{"compound": "amorphous In-Ga-Zn oxide (In:Ga:Zn = 2:1:1)", "system": "O atom (neighbours Zn at 2.03 Å (which has 4 O), Zn at 2.03 Å (4 O), In at 2.13 Å (6 O), In at 2.25 Å (6 O)), defect-free, quenched sample 4", "method": "r2SCAN", "remark": "not checked against measurements; a learned potential made the glass", "O 1s BE shift (initial state only) vs. mean O BE of the defect-free film [eV]": -0.22}
{"compound": "amorphous InGaZnO4 (cooled at 270 K/ps)", "system": "O atom (bonded to 1 In and 3 Zn; 3.10 Å from the defect) at interstitial H (charge +1; as a hydroxyl; nearest metals Ga at 2.3 Å, Ga at 2.7 Å, Zn at 2.7 Å, In at 2.8 Å and Zn at 3.0 Å)", "method": "r2SCAN", "remark": "not checked against measurements; a learned potential made the glass; without the cell's charged background, about 0.2 eV higher per unit of positive charge; with the core hole its sign may differ", "O 1s BE shift (initial state only) vs. mean O BE of the defect-free film [eV]": 0.52, "O 1s binding energy shift without final-state effects, relative to the same atom in the absence of the defect [eV]": 0.36}
{"compound": "amorphous In-Ga-Zn-O (In:Ga:Zn = 3:1:1)", "system": "O atom (bonded to 1 In, 1 Ga and 1 Zn; 2.44 Å from the defect) at interstitial H (charge -1; as H on metal; nearest metals Ga at 1.7 Å, In at 1.8 Å, Zn at 2.7 Å, In at 3.2 Å and In at 3.3 Å)", "method": "r2SCAN", "remark": "not checked against measurements; a learned potential made the glass; usually not the lowest form at this charge; without the cell's charged background, about 0.2 eV higher per unit of positive charge; with the core hole its sign may differ", "O 1s BE shift (initial state only) vs. mean O BE of the defect-free film [eV]": -0.08, "O 1s binding energy shift without final-state effects, relative to the same atom in the absence of the defect [eV]": -0.30}
{"compound": "amorphous In-Ga-Zn-O (In:Ga:Zn = 1:2:1)", "system": "O atom (bonded to 1 In, 2 Ga and 1 Zn; 3.88 Å from the defect) at an O vacancy holding one H (charge -1; as H on metal; the missing O was bonded to 3 Ga; nearest metals Ga at 1.4 Å, Zn at 2.0 Å, Ga at 2.3 Å, Zn at 3.0 Å and Ga at 3.2 Å)", "method": "r2SCAN", "remark": "not checked against measurements; a learned potential made the glass; metals trap two of the electrons, and in HSE06 such forms are almost never as stable as charge +1; without the cell's charged background, about 0.2 eV higher per unit of positive charge; with the core hole its sign may differ", "O 1s BE shift (initial state only) vs. mean O BE of the defect-free film [eV]": 0.06, "O 1s binding energy shift without final-state effects, relative to the same atom in the absence of the defect [eV]": -0.06}
{"compound": "amorphous In-Ga-Zn-O (In:Ga:Zn = 3:1:2)", "system": "O atom (bonded to 3 In and 1 Zn; 3.60 Å from the defect) at an O vacancy (charge 0; the missing O was bonded to 2 In and 1 Ga; nearest metals In at 1.7 Å, In at 1.9 Å, Ga at 2.3 Å, In at 3.3 Å and In at 3.7 Å)", "method": "r2SCAN", "remark": "not checked against measurements; a learned potential made the glass; it may ionize in a larger cell; with the core hole its sign may differ", "O 1s BE shift (initial state only) vs. mean O BE of the defect-free film [eV]": -0.39, "O 1s binding energy shift without final-state effects, relative to the same atom in the absence of the defect [eV]": -0.21}
{"compound": "amorphous In-Ga-Zn-O (In:Ga:Zn = 10:1:1)", "system": "O atom (bonded to 2 In and 1 Ga; 1.62 Å from the defect) at interstitial H (charge +1; as a hydroxyl; nearest metals Zn at 2.4 Å, In at 2.6 Å, Ga at 2.6 Å, In at 2.7 Å and In at 2.8 Å)", "method": "r2SCAN", "remark": "not checked against measurements; a learned potential made the glass; without the cell's charged background, about 0.2 eV higher per unit of positive charge; with the core hole its sign may differ", "O 1s BE shift (initial state only) vs. mean O BE of the defect-free film [eV]": 0.43, "O 1s binding energy shift without final-state effects, relative to the same atom in the absence of the defect [eV]": 0.44}
{"compound": "amorphous In-Ga-Zn oxide (In:Ga:Zn = 2:2:1)", "system": "O atom (bonded to 1 In, 2 Ga and 1 Zn; to 1 In and 2 Ga without the defect; 2.98 Å from the defect) at interstitial H (charge -1; as H on metal; nearest metals Zn at 1.8 Å, In at 1.8 Å, Ga at 2.5 Å, Ga at 3.1 Å and In at 3.2 Å)", "method": "r2SCAN", "remark": "not checked against measurements; a learned potential made the glass; usually not the lowest form at this charge; without the cell's charged background, about 0.2 eV higher per unit of positive charge; with the core hole its sign may differ", "O 1s BE shift (initial state only) vs. mean O BE of the defect-free film [eV]": -0.10, "O 1s binding energy shift without final-state effects, relative to the same atom in the absence of the defect [eV]": -0.12}
{"compound": "amorphous In-Ga-Zn-O (In:Ga:Zn = 4:1:1)", "system": "O atom (bonded to 2 In and 1 Zn; 3.60 Å from the defect) at interstitial H (charge -1; as a hydroxyl; nearest metals Zn at 2.3 Å, Ga at 2.5 Å, In at 2.5 Å, Zn at 2.7 Å and Ga at 2.8 Å)", "method": "r2SCAN", "remark": "not checked against measurements; a learned potential made the glass; it may ionize in a larger cell; metals trap two of the electrons, and in HSE06 such forms are almost never as stable as charge +1; without the cell's charged background, about 0.2 eV higher per unit of positive charge; with the core hole its sign may differ", "O 1s BE shift (initial state only) vs. mean O BE of the defect-free film [eV]": -0.41, "O 1s binding energy shift without final-state effects, relative to the same atom in the absence of the defect [eV]": 0.04}
{"compound": "amorphous In-Ga-Zn oxide (In:Ga:Zn = 1:3:2)", "system": "O atom (bonded to 2 Ga and 1 Zn; 2.76 Å from the defect) at interstitial H (charge -1; as H on metal; nearest metals Ga at 1.5 Å, Zn at 2.5 Å, In at 2.5 Å, Ga at 3.0 Å and Zn at 3.4 Å)", "method": "r2SCAN", "remark": "not checked against measurements; a learned potential made the glass; usually not the lowest form at this charge; without the cell's charged background, about 0.2 eV higher per unit of positive charge; with the core hole its sign may differ", "O 1s BE shift (initial state only) vs. mean O BE of the defect-free film [eV]": -0.13, "O 1s binding energy shift without final-state effects, relative to the same atom in the absence of the defect [eV]": -0.22}
{"compound": "amorphous In-Ga oxide (In:Ga = 1:1)", "system": "O atom (bonded to 2 In and 1 Ga; 3.38 Å from the defect) at interstitial H (charge -1; as a hydroxyl; nearest metals In at 2.7 Å, In at 2.7 Å, Ga at 2.9 Å, In at 3.0 Å and In at 3.0 Å)", "method": "r2SCAN", "remark": "not checked against measurements; a learned potential made the glass; metals trap two of the electrons, and in HSE06 such forms are almost never as stable as charge +1; without the cell's charged background, about 0.2 eV higher per unit of positive charge; with the core hole its sign may differ", "O 1s BE shift (initial state only) vs. mean O BE of the defect-free film [eV]": -0.07, "O 1s binding energy shift without final-state effects, relative to the same atom in the absence of the defect [eV]": 0.04}